r²SCAN+rVV10 gives Ba4Ga2O (space group P2_1/m, #11) a Ba–O nearest-neighbor distance of 2.44 Å and a shortest Ga–Ga distance of 2.52 Å.
r²SCAN with HSE06 band edges gives a U_{i} center in uranyl chloride (space group Pnma, #62) (in equilibrium with the phases into which the crystal would decompose) (remark: further charges may be stable) a formation energy in the +5 charge state with the Fermi level at the valence band maximum of -2.36 eV, a formation energy in the +3 charge state with the Fermi level at the valence band maximum of -2.30 eV, a formation energy in the +2 charge state with the Fermi level at the valence band maximum of -1.22 eV, a formation energy in the +1 charge state with the Fermi level at the valence band maximum of 0.63 eV and a formation energy in the 0 charge state with the Fermi level at the valence band maximum of 2.83 eV.
DFT-r2SCAN gives sodium monophosphide (space group P2_12_12_1, #19) a r.m.s. amplitude of vibration of sodium parallel to the a axis at 298 K of 0.146 Å, a r.m.s. amplitude of vibration of sodium parallel to the b axis at 298 K of 0.195 Å, an rms displacement of Na along c at 298 K of 0.157 Å, a r.m.s. amplitude of vibration of phosphorus parallel to the a axis at 298 K of 0.117 Å, a r.m.s. amplitude of vibration of phosphorus parallel to the b axis at 298 K of 0.132 Å and an rms displacement of P along c at 298 K of 0.117 Å.
r²SCAN with HSE06 band edges gives P on S's site in La3ONS2 (space group C2/m) (site 4i at 0.37 0 0.52, in the growth that favours it most) a formation energy with the Fermi level at midgap of 1.24 eV.
r²SCAN + SOC gives KSe3 (space group C2, #5) (remark: The undoped crystal's own electrons and holes change the coefficient by 10 μV/K or more up to 10¹⁸ per cm³ at 600 K and up to 10¹⁹ at 900 K, and the second set's often at heavier doping and lower temperature too. Those values, of which some even have their sign reversed, hang on the gap, and on giving electrons and holes the same relaxation time. r2SCAN usually makes a gap too narrow. HSE06 gives these bands a gap of 1.12 eV) an intrinsic thermopower along the most conductive direction at 300 K of -357 μV/K.
r²SCAN + SOC gives La2FeRu3 (space group R-3m) a magnetic anisotropy constant K of 1.13 MJ/m³, a magnetic anisotropy energy (MAE) of 0.79 meV per magnetic atom, an anisotropy field of 7.0 T, a magnetic hardness parameter κ of 2.95 and a theoretical (BH)_max of 32 kJ/m³.
DFT-r2SCAN predicts that CuCd2GaS4 (space group Cm) has a root-mean-square displacement of Cu along one axis at 298 K of 0.145 Å, a root-mean-square displacement of Cd along one axis at 298 K of 0.131 Å, a root-mean-square displacement of Ga along one axis at 298 K of 0.103 Å and a root-mean-square displacement of S along one axis at 298 K of 0.109 Å.
DFT-r2SCAN predicts that gold-197 Mössbauer spectra of Ti2AuAl2 (space group P4/mbm, #127) has an electric quadrupole splitting at the gold nucleus of 0.00 mm/s, a Vzz at the Au nucleus of -0.04 ×10²¹ V/m² and an Au quadrupolar asymmetry parameter ηQ of 0.00.
r²SCAN+U gives BiCoF6 (space group P-1, #2) an E_hull of 46 meV per atom.
DFT-r2SCAN gives Y3SnN (space group Cmcm, #63) a Sn quadrupolar asymmetry parameter ηQ of 0.34, a Vzz at the N nucleus of -0.25 ×10²¹ V/m², a N quadrupolar asymmetry parameter ηQ of 0.98, an unsigned quadrupole coupling constant (QCC) of N of 0.124 MHz and a maximum nitrogen nuclear quadrupole resonance (NQR) frequency of 0.123 MHz.
DFT-r2SCAN predicts that Ba3RhAu (space group P2_1/m, #11) has a Vzz at the Au nucleus of -5.86 ×10²¹ V/m², an Au quadrupolar asymmetry parameter ηQ of 0.98, an unsigned quadrupole coupling constant (QCC) of Au of 77.4 MHz and a maximum gold nuclear quadrupole resonance (NQR) frequency of 44.5 MHz.
r²SCAN with HSE06 band edges gives a Ti_{Nb} center in wolframite-type scandium niobate (in the growth that favours it most) (remark: further charges may be stable) a formation energy in the +3 charge state with the Fermi level at the valence band maximum of -1.03 eV, a formation energy in the +2 charge state with the Fermi level at the valence band maximum of -0.17 eV, a formation energy in the +1 charge state with the Fermi level at the valence band maximum of 0.62 eV, a formation energy in the 0 charge state with the Fermi level at the valence band maximum of 1.86 eV and a formation energy in the -1 charge state with the Fermi level at the valence band maximum of 2.87 eV.
DFT-r2SCAN predicts that TaPdAu (space group Imm2, #44) has a Vzz at the Au nucleus of 5.86 ×10²¹ V/m², an Au quadrupolar asymmetry parameter ηQ of 0.26, an unsigned quadrupole coupling constant (QCC) of Au of 77.5 MHz and a maximum gold nuclear quadrupole resonance (NQR) frequency of 39.2 MHz.
r²SCAN + SOC predicts that Pd9PtAu2 (space group P4/mmm, #123) has a m_orb(Pt) for M ∥ c of 0.207 μB, an orbital moment μL of Pt with magnetisation parallel to [110] of 0.253 μB and an orbital moment μL of Au with magnetisation parallel to [110] of 0.025 μB.
r²SCAN+rVV10 predicts that titanium nitride (001) in contact with Hf-ended orthorhombic perovskite-type strontium hafnate (101) (remark: this method failed a lab check: a work of adhesion's change between two substrates) has a contact angle (CA) of 53 °.
r²SCAN with HSE06 band edges predicts that Cr on V's site in tetragonal LaVO4 (space group I41/amd) (in the growth that favours it most) has a formation energy in the +1 charge state with the Fermi level at the valence band maximum of -2.89 eV, a formation energy in the 0 charge state with the Fermi level at the valence band maximum of 0.03 eV and a formation energy in the -1 charge state with the Fermi level at the valence band maximum of 3.44 eV.
r²SCAN+U predicts that EuPt2 (space group Fd-3m, #227) has a spin-wave exchange stiffness D of 59 meV Å² and an exchange stiffness of 2.9 pJ/m.
DFT-r2SCAN predicts that HfPt6Cu5 (space group Cmmm, #65) has a Vzz at the Hf nucleus of -12.3 ×10²¹ V/m², a Hf quadrupolar asymmetry parameter ηQ of 0.39, an unsigned quadrupole coupling constant (QCC) of Hf of 999 MHz and a maximum hafnium nuclear quadrupole resonance (NQR) frequency of 211 MHz.
DFT-r2SCAN predicts that SrTi2O5 (space group C2, #5) has a r.m.s. amplitude of vibration of oxygen parallel to the a axis at 298 K of 0.095 Å, a r.m.s. amplitude of vibration of oxygen parallel to the b axis at 298 K of 0.088 Å and an rms displacement of O along c at 298 K of 0.093 Å.
r²SCAN+rVV10 predicts that IrPtBi6 (space group C2/m) has a Vzz at the Ir nucleus of -1.12 ×10²¹ V/m², an Ir quadrupolar asymmetry parameter ηQ of 0.94, an unsigned quadrupole coupling constant (QCC) of Ir of 22.0 MHz, a maximum iridium nuclear quadrupole resonance (NQR) frequency of 12.5 MHz, a Vzz at the Pt nucleus of 0.91 ×10²¹ V/m² and a Pt quadrupolar asymmetry parameter ηQ of 0.28.
r²SCAN+rVV10 predicts that Ba2GaAl (space group R3m, #160) has a Fermi-level density of states of 0.39 per eV per atom and a γ_bare of 3.68 mJ/(mol K²).
r²SCAN+U+rVV10 gives Cu2AuCl6 (space group C2/c) a Vzz at the Au nucleus of -2.98 ×10²¹ V/m² and an Au quadrupolar asymmetry parameter ηQ of 0.23.
r²SCAN + SOC gives stibnite Sb2S3 (space group Pnma) an intrinsic a-axis conductivity normalised by the relaxation time τ at 600 K of 2e-06 ×10¹⁸ per Ω m s, an intrinsic b-axis conductivity per unit relaxation time (σb/τ) at T = 600 K of 2.1e-05 ×10¹⁸ per Ω m s and a ratio of c-axis electrical conductivity to relaxation time at 600 K without doping of 5.1e-06 ×10¹⁸ per Ω m s.
r²SCAN+rVV10 gives gold-197 Mössbauer spectra of AuInSe2 (space group P-42_1m, #113) an electric quadrupole splitting at the gold nucleus of -5.36 mm/s, a Vzz at the Au nucleus of -49.6 ×10²¹ V/m² and an Au quadrupolar asymmetry parameter ηQ of 0.33.